First-principles data

r2SCAN meta-GGA gives an O atom (bonded to 1 In, 1 Ga and 1 Zn; 2.73 Å from the defect) at an O vacancy (charge +2; the missing O was bonded to 2 In, 1 Ga and 1 Zn; nearest metals Ga at 2.1 Å, In at 2.2 Å, In at 2.7 Å, Zn at 2.9 Å and Ga at 3.1 Å) in reduced-density amorphous InGaZnO₄ (ρ = 4.75 g cm⁻³) (remark: such values missed their lab check; a learned potential made the glass; includes a lasting rearrangement of the glass) a ¹⁷O quadrupole coupling constant (C_Q) of 5.20 MHz and an EFG asymmetry parameter η of 0.15.